DFT results

* CeB2C2 in P4/mbm: r²SCAN D_calc 5.56 g/cc, decomposition energy ΔEd (compound minus competing phases) -41 meV per atom, cohesive energy Ec 6.84 eV/atom, D(EF) 0.36 per eV per atom
* ZnMnSi2O6 in P21/c: r²SCAN+U D_calc 4.13 g/cc, decomposition energy ΔEd (compound minus competing phases) 20 meV per atom
* LiNi3Ga4 in R-3m: r²SCAN D_calc 7.87 g/cc, decomposition energy ΔEd (compound minus competing phases) 55 meV per atom, cohesive energy Ec 3.72 eV/atom, D(EF) 0.35 per eV per atom
* titanium dioxide-II in Pbcn: r²SCAN D_calc 4.33 g/cc, decomposition energy ΔEd (compound minus competing phases) 8 meV per atom, cohesive energy Ec 6.76 eV/atom [experiment: density = 4.33 g/cm³ (columbite TiO2-II); TiO2 (phase not stated): cohesive energy = 1913 kJ/mol (atomisation enthalpy at 298 K)]
* Sr3Cu2Sc2O5S2 in I4/mmm: r²SCAN D_calc 4.83 g/cc, decomposition energy ΔEd (compound minus competing phases) 46 meV per atom, cohesive energy Ec 5.61 eV/atom
* Cs5Ga3Se7 in C2/m: r²SCAN+rVV10 D_calc 4.47 g/cc, decomposition energy ΔEd (compound minus competing phases) 7 meV per atom, cohesive energy Ec 3.36 eV/atom
* Al2GeTe in I-42d: r²SCAN D_calc 3.94 g/cc, decomposition energy ΔEd (compound minus competing phases) -5 meV per atom, cohesive energy Ec 3.60 eV/atom
* InAsTe3 in Cmc21: rev-vdW-DF2 D_calc 6.29 g/cc, decomposition energy ΔEd (compound minus competing phases) 13 meV per atom
* Rb2PtC2 in P-3m1: r²SCAN D_calc 4.93 g/cc, decomposition energy ΔEd (compound minus competing phases) -50 meV per atom, cohesive energy Ec 4.64 eV/atom
* MgHf5N6 in C2/m: GGA-PBEsol D_calc 12.35 g/cc, decomposition energy ΔEd (compound minus competing phases) 13 meV per atom, D(EF) 0.23 per eV per atom
* Fe5Si2B in I4/mcm: r²SCAN D_calc 6.85 g/cc, decomposition energy ΔEd (compound minus competing phases) 45 meV per atom, cohesive energy Ec 5.08 eV/atom, D(EF) 0.71 per eV per atom
* Hf4AlP in I422: r²SCAN+rVV10 D_calc 11.49 g/cc, decomposition energy ΔEd (compound minus competing phases) -16 meV per atom, cohesive energy Ec 6.44 eV/atom, D(EF) 0.33 per eV per atom